Crystal & Symmetry & System & Method & Remark & Result & measured \\
\hline
Nb5Si3 & P63/mcm & As substituting for Si, 1 in 12 & r²SCAN+SOC & - & near-Fermi-level density of states (DOS, window half-width ≈ 0.4 eV) 0.575 states/eV per atom & - \\
Zn3Cu2Y & P6/mmm, no. 191 & Gd_Y center, 1 out of 6 & DFT (PBEsol) & - & lattice constant a 5.081 Å; c lattice constant 4.122 Å; mean dopant-site bond length (CN = 18) 3.163 Å; relative change in volume per atom 0.190 % & - \\
Ni4YSb2 & P42/mnm, no. 136 & V_Sb^{×} center, 28-atom simulation cell & rev-vdW-DF2 & - & near-Fermi-level density of states (DOS, window half-width ≈ 0.4 eV) 0.824 states/eV per atom & - \\
VTi2Si2Ge (010) surface & Cmmm, no. 65 & 4.3 Å slab & DFT (r2SCAN) & - & near-Fermi-level density of states (DOS, window half-width ≈ 0.2 eV) 0.617 states/eV per atom & - \\
Zn3CdMg2O6 & Pm, no. 6 & - & hybrid DFT (HSE06) & - & calculated largest gap near EF 2.623 eV; calculated HOMO-LUMO energy gap ΔEHL 2.623 eV & - \\
ScRhGe & Pnma & (010) surface, 6.2 Å film & EV93 & - & near-Fermi-level density of states (DOS, window half-width ≈ 0.2 eV) 0.609 states/eV per atom & - \\
MnTiSb & Pnma, no. 62 & - & PBEsol+DMFT & - & calculated VBM–CBM gap 0.00 eV & - \\
LaNiO3 & R-3c & P substituting for Ni, 1 in 8 & r²SCAN+rVV10 & doubtful: it includes the strain energy of another functional's geometry & ΔE_sub -5.55 eV & - \\
Mo5Nb3 & Im-3m, no. 229 & Sn_Nb center, 1 out of 12 & hybrid DFT (HSE06) & - & ΔE_sub 1.45 eV & - \\
AlWO4 & Cmmm, no. 65 & - & N12 & doubtful: the cell's symmetry or starting geometry may have kept it from a lower structure & near-Fermi-level density of states (DOS, window half-width ≈ 0.4 eV) 0.203 states/eV per atom & - \\
Nb4N5 & I4/m, no. 87 & B_N center (4-fold site), 1 out of 20 & hybrid DFT (HSE06) & - & ΔE_sub 2.88 eV & - \\
ordered ZrPdCuGa0.5Al0.5 & P-4m2, no. 115 & In_Pd center, doped with 25% indium & DFT (r2SCAN) & - & near-Fermi-level density of states (DOS, window half-width ≈ 0.4 eV) 0.313 states/eV per atom & - \\
Au2IrMg3 & P4/mmm, no. 123 & - & r²SCAN+SOC & doubtful: it includes the strain energy of another functional's geometry & formation energy from the elements -0.52 eV atom⁻¹ & - \\
Sn4Ge2S3Te3 & Pm & Sb substituting for Te (next to 6 Sn), 1 in 6 & hybrid DFT (HSE06) & doubtful: the cell isn't fully relaxed & ΔE_sub 0.80 eV & - \\
In4AlSb5 & I-4m2 & (100) surface, 6.9 Å film & hybrid DFT (HSE06) & - & electron affinity χ 4.36 eV & - \\
Ni9Si2Sb & P4/mmm, no. 123 & Co_Ni center (site 2 of 4), doped with 5.56% cobalt & rVV10 & - & near-Fermi-level density of states (DOS, window half-width ≈ 0.4 eV) 0.729 states/eV per atom & - \\
AlGa2P3 (010) surface & Cc, no. 9 & 11.6 Å slab & hybrid DFT (HSE06) & - & calculated smallest direct gap 2.477 eV & - \\
Sn2RhCa & - & (001)-oriented film, around 15 angstroms thick, outermost tin swapped out for gallium & hybrid DFT (HSE06) & - & vacuum work function 4.00 eV & - \\
Y5RuAg4 & - & (101) film, about 10 Å thick (on the ordered crystal's own axes), with Cu for the outermost Ag & DFT (r2SCAN) & - & calculated VBM–CBM gap 0.00 eV & - \\
Ta2MgS4 & Imm2, no. 44 & N_S center (4-fold site), 1 out of 20 & DFT (r2SCAN) & - & lattice constant a 3.334 Å; b lattice parameter 13.36 Å; c lattice constant 5.718 Å; mean dopant-site bond length (CN = 4) 2.073 Å; relative change in volume per atom -0.771 % & - \\
rhombohedral TiBaO3 & - & Cr_Ti center, doped with 7.14% chromium & hybrid DFT (HSE06) & doubtful: the cell's symmetry or starting geometry may have kept it from a lower structure & calculated largest gap near EF 2.490 eV; calculated HOMO-LUMO energy gap ΔEHL 2.490 eV & undoped TiBaO3 (tetragonal, P4mm): band gap 3.2 eV (approximate) \\
Nb2VPd9 & P4/mmm & W substituting for Nb, 1 in 4 & DFT (r2SCAN) & doubtful: the average over energy may be far from the value at the Fermi level itself, and can even change the other way & near-Fermi-level density of states (DOS, window half-width ≈ 0.4 eV) 0.656 states/eV per atom; DOS spin polarization near EF 40.50 % & - \\
Mg6Pt5Ag & - & (001) film, about 14 Å thick ({101} on the underlying tetragonal axes), with Zn for the outermost Mg & DFT (r2SCAN) & - & near-Fermi-level density of states (DOS, window half-width ≈ 0.2 eV) 0.273 states/eV per atom & - \\
ScBi2InO6 & R3 & - & DFT (PBEsol) & - & calculated largest gap near EF 2.897 eV; calculated HOMO-LUMO energy gap ΔEHL 2.897 eV & - \\
high-pressure clinoenstatite (MgSiO3) & C2/c & Bi substituting for Si, 1 in 8 & DFT (PBEsol) & - & M_tot per cell 1 μ_B; highest spin magnetic moment among all atomic sites 0.255 μ_B & - \\
CuAgLiPS4 & Aem2, no. 39 & - & PBEsol+D3(BJ) & doubtful: it includes the strain energy of another functional's geometry & mixing energy relative to Ag2CuPS4 and Li2CuPS4 in the Aem2 structure -1.151 meV atom⁻¹ & - \\
Au4Pd2Ca & I4/mmm, no. 139 & - & DFT-LDA & doubtful: it includes the strain energy of another functional's geometry & formation energy from the elements -0.40 eV atom⁻¹ & - \\
SnZnSc2N4 & Pm, no. 6 & Mg_Zn center, 1 out of 4 & hybrid DFT (HSE06) & - & calculated largest gap near EF 2.168 eV; calculated HOMO-LUMO energy gap ΔEHL 2.168 eV & - \\
SnZrBa2O6 & Fm-3m, no. 225 & - & hybrid DFT (HSE06) & - & average volume per atom 14.3 Å³/atom & - \\
CuLuSi (11-20) surface & P63/mmc, no. 194 & 8.1 Å slab & r²SCAN+SOC & - & vacuum work function 3.91 eV & - \\
Sn2In4Au3 (100) surface & I-4m2, no. 119 & 4.6 Å slab & HSEsol & - & near-Fermi-level density of states (DOS, window half-width ≈ 0.2 eV) 0.452 states/eV per atom & - \\
ordered In0.8Ga0.2As0.4Sb0.6 (100) surface & Imm2, no. 44 & 6.7 Å slab & DFT-LDA & - & electron affinity χ 4.61 eV & - \\